In₂Al₂AsBi₃ (R3m) by r2SCAN meta-GGA (remark: doubtful: two programs disagree under PBEsol; metallic, and in good metals electrons carry most of the heat; the lattice part leaves out scattering by electrons, so may be too high) => κ_l,avg (300 K) 6.022 W/mK, phonon thermal conductivity perpendicular to the c-axis at 300 K 7.260 W/mK, orientation-averaged phonon thermal conductivity at 300 K for isotopically pure material 6.024 W/mK
chalcopyrite copper aluminum selenide by PET-OMat-S+D3(BJ) (machine-learned potential) => κ_l,avg (300 K) 4.737 W/mK, phonon thermal conductivity perpendicular to the c-axis at 300 K 4.739 W/mK, phonon thermal conductivity along the c-axis at 300 K 4.733 W/mK, orientation-averaged phonon thermal conductivity at 300 K for isotopically pure material 4.778 W/mK